Computed values

Task: estimate the PBE result for BaAsP (space group P6/mmm) (2 + 2 superlattice).
Answer: energy of formation -0.70 eV per atom

Task: estimate the PET-OMAD-S (machine-learned potential) result for K2AgP (space group Cmcm).
Answer: energy of formation -0.34 eV per atom

Task: estimate the PBE result for Li2BSb (space group No. 225).
Answer: energy of formation 0.39 eV per atom

Q: What does PBE give for MnFeCo2Pt2Ni2 (space group Pmmm) (2 + 2 superlattice)?
A: The energy of formation is -0.15 eV per atom.

Q: What does PBEsol give for In2Al4As4BiP (space group No. 156) (2 + 2 superlattice)?
A: The energy of formation is -0.24 eV per atom.

Task: estimate the PBEsol result for YNiIr (space group No. 28) (2 + 2 superlattice).
Answer: energy of formation -0.65 eV per atom

Q: What does MACE-MPA-0 (machine-learned potential) give for TaNbCN (space group Pmm2) (2 + 2 superlattice)?
A: The energy of formation is -0.62 eV per atom.

Task: estimate the PET-MAD-S 1.6 (machine-learned potential) result for Sc2TaVAl2As2 (space group No. 6) (2 + 2 superlattice).
Answer: energy of formation -0.47 eV per atom